r2SCAN predicts that the Y-Sc-Ag-Al compound YScAgAl [No. 216] has an electrons per atom (filled shells, Y 4d) of 2.3, a band centre from the Fermi level (filled shells, Y 4d) of -2.07 eV, an electrons per atom (filled shells, Sc 3d) of 1.7, a band centre from the Fermi level (filled shells, Sc 3d) of -1.59 eV, an electrons per atom (filled shells, Ag 4d) of 9.7 and a band centre from the Fermi level (filled shells, Ag 4d) of -5.19 eV.
r2SCAN predicts that Hf₃InP (hafnium indium phosphide) [No. 63] has an electrons per atom (filled shells, P 3p) of 3.6 and a band centre from the Fermi level (filled shells, P 3p) of -4.49 eV.